{"compound": "Sn5Ge8C", "space_group": "Cm, #8", "system": "neutral missing Ge atom (site 7 of 8), 42-atom cell, from the pure elements", "method": "r²SCAN", "formation energy [eV]": 1.83}
{"compound": "SrAg2GaSn", "space_group": "Imm2", "system": "(010) surface, 9.0 Å film", "method": "PET-OMAD-S (machine-learned potential)", "E_surf [J/m^2]": 0.78}
{"compound": "LiNbF6", "space_group": "R-3, #148", "system": "O on the F site, 16.7% O", "method": "PBE0@PBE", "remark": "doubtful", "calculated largest spacing between adjacent energy levels near the Fermi level [eV]": 3.666}
{"compound": "CaAu2Al", "space_group": "R-3m, #166", "method": "GGA-PBEsol", "formation energy per atom [eV per atom]": -0.63}
{"compound": "HfGe", "system": "(001) film, about 10 Å thick, with Si for the outermost Ge", "method": "HSE", "WF [eV]": 3.55}
{"compound": "ZrTi2GeO8", "space_group": "Cmm2, #35", "system": "neutral antisite Ti on the Ge sublattice, 48-atom cell", "method": "HSE12s", "calculated largest spacing between adjacent energy levels near the Fermi level [eV]": 3.721, "calculated energy gap between occupied and unoccupied states [eV]": 3.721}
{"compound": "Pd2Bi2TeSe", "space_group": "P2_1, #4", "method": "SCAN", "remark": "doubtful: it includes the strain energy of another functional's geometry", "formation energy per atom [eV per atom]": -0.35}
{"compound": "(101) Mn2FeB2 surface", "space_group": "P4/mbm, #127", "system": "5.1 Å film", "method": "PBEsol+SOC", "electronic density of states near the Fermi level (within about 0.2 eV) [states/eV per atom]": 0.797, "maximum spin magnetic moment on a single atom [Bohr magnetons]": 3.127, "maximum magnitude of the site-projected orbital moment [Bohr magnetons]": 0.056}